Calculated properties

Crystal	Space group	Case	Theory	Remark	Surface energy γ [J/m^2]
Mo4V3	I4/mmm, No. 139	(100)-oriented surface, 4.6 Å thick film	GGA-PBEsol	-	3.47
Br6CoCs2Sc	P-3m1, No. 164	(10-10)-oriented surface, 13.1 Å thick film	GGA-PBEsol	-	0.10
Hg2SeTe4Zn3	R3m, No. 160	(11-20)-oriented surface, 8.7 Å thick film	N12	doubtful: it includes the strain energy of another functional's geometry	0.13
CrPd3Ti4	P4/mmm, No. 123	(110)-oriented surface, 8.3 Å thick film	MACE-MPA-0 (machine-learned potential)	-	1.72
Au2PRbSe4	I222, No. 23	(010)-oriented surface, 4.0 Å thick film	r²SCAN	-	0.12
Sb6Sc5Zr	C2/m, No. 12	(010)-oriented surface, 12.3 Å thick film	GGA-PBEsol	-	1.15
MgPbS2	R-3m, No. 166	(11-20)-oriented surface, 9.7 Å thick film	HSE	-	0.55
BaPdZn2	R3m, No. 160	(11-20)-oriented surface, 6.6 Å thick film	GGA-PBEsol	-	0.80
CoV	Pm-3m	(110) surface, 12.1 Å film	r²SCAN	doubtful	2.80
AlMo	Fd-3m, No. 227	(001)-oriented surface, 9.3 Å thick film	HSE	doubtful: it includes the strain energy of another functional's geometry	2.48
N2Zr3	R3m, No. 160	(11-20)-oriented surface, 4.8 Å thick film	GGA-PBEsol	-	2.32
PdSi2Ti2	P4/mbm, No. 127	(100)-oriented surface, 9.3 Å thick film	r2SCAN+SOC	doubtful: it includes the strain energy of another functional's geometry	2.17
AsCoV	Pnma, No. 62	(001)-oriented surface, 13.7 Å thick film	GGA-PBEsol	doubtful	2.29
N4Ti3V2	C2/m, No. 12	(001)-oriented surface, 18.6 Å thick film	DFT-LDA	doubtful: it includes the strain energy of another functional's geometry	2.81
Sr4PbSe5	I4/m	(100) surface, 9.8 Å film	r²SCAN	-	0.51
CsGaH4	Pnma, No. 62	(100)-oriented surface, 9.9 Å thick film	r²SCAN	doubtful: the cells may differ in a second way, such as a distortion that only some of them made, so their differences needn't come from the stated change	0.15
laurionite-type HIOSr	-	(010)-oriented surface, 4.2 Å thick film	HSE	-	0.24
Au4InSb2Sn	I4/mmm, No. 139	(100)-oriented surface, 8.5 Å thick film	MACE-MPA-0 (machine-learned potential)	-	0.30
NiSbSn	Pmn21, No. 31	(110)-oriented surface, 8.7 Å thick film	mBEEF	doubtful: it includes the strain energy of another functional's geometry	0.72
AlGa2La4	R-3m, No. 166	(10-11)-oriented surface, 8.8 Å thick film	r²SCAN	-	0.85
Nb2Ta2Ti	C2/m, No. 12	(100)-oriented surface, 20.0 Å thick film	HISS	doubtful: it includes the strain energy of another functional's geometry	3.07
Ca2MgO3	P-3m1, No. 164	(11-20)-oriented surface, 9.7 Å thick film	rigid-ion Morse (force field)	-	1.40
AuNbZr2	P4/mmm, No. 123	(110)-oriented surface, 4.8 Å thick film	MACE-MPA-0 (machine-learned potential)	-	1.53
VMoRu	P4/nmm	(100) surface, 12.1 Å film	SOGGA	doubtful: it includes the strain energy of another functional's geometry	3.32